First-principles data

1. CsPd2P2 [Cmcm, orthorhombic]: DFT (PBEsol) magnetization M 0.00 μB/atom
2. KNbWO6 [Pmn21, orthorhombic]: DFT (PBEsol) magnetization M 0.00 μB/atom
3. LaRh6As4 [P-6m2]: DFT (r2SCAN) magnetization M 0.00 μB/atom
4. Gd2Cl3 [C2/m]: r2SCAN+rVV10 magnetization M 0.00 μB/atom
5. Y(BH4)3 [P-43m, cubic]: r2SCAN+rVV10 magnetization M 0.00 μB/atom
6. PbYCuSe3 [Cmcm, orthorhombic]: DFT (r2SCAN) magnetization M 0.00 μB/atom
7. YRuAl3 [Pm-3m, cubic]: DFT (r2SCAN) magnetization M 0.00 μB/atom
8. Ru4Pt5Pb [Cmmm, orthorhombic]: DFT (PBE) magnetization M 0.00 μB/atom
9. BaCaZr2O6 [R3]: DFT (r2SCAN) magnetization M 0.00 μB/atom
10. LiCuS [F-43m, cubic]: DFT (PBE) magnetization M 0.00 μB/atom
11. Ni(VO)2(PO4)2 [P21/c, monoclinic]: r2SCAN+U magnetization M 0.00 μB/atom
12. RuIrSi2 [P21, monoclinic]: DFT (r2SCAN) magnetization M 0.18 μB/atom
13. Ra3MoO6 [C2/m]: DFT (r2SCAN) magnetization M 0.00 μB/atom
14. Zr6Pb2Se [P-62m, hexagonal]: DFT (r2SCAN) magnetization M 0.00 μB/atom
15. WIrGa [F-43m, cubic]: r2SCAN+D4 magnetization M 0.00 μB/atom
16. Fe9Ge3O16 [C2, monoclinic]: DFT (r2SCAN) magnetization M 1.00 μB/atom